First-principles data

r2SCAN+rVV10 predicts that cubic Pb$_{3}$SnTe$_{4}$ [No. 221] (remark: without spin-orbit coupling) has a calculated band gap of 0.20 eV.

HSE06 predicts that monoclinic NbSbO$_{5}$ [No. 15] has a calculated band gap of 3.88 eV.

HSEsol predicts that trigonal ordered Mg$_{0.2}$Zn$_{0.8}$Te [No. 156] has a calculated band gap of 2.20 eV.

G0W0 with spin-orbit coupling predicts that tetragonal CaBeSn$_{2}$As$_{4}$ [No. 82] has a calculated band gap of 1.00 eV.

HSE06 predicts that tetragonal CaMg$_{2}$Ga$_{2}$N$_{4}$ [No. 84] has a calculated band gap of 2.70 eV.

DD-r2SCANH with spin-orbit coupling gives tetragonal MgGa$_{2}$SiN$_{4}$ [No. 121] a calculated band gap of 4.96 eV.

HSE06 predicts that monoclinic Zn$_{2}$Si$_{2}$AsP$_{3}$ [No. 5] has a calculated band gap of 1.88 eV.

HSE06 predicts that orthorhombic BiCuS [No. 62] (remark: without spin-orbit coupling) has a calculated band gap of 0.41 eV.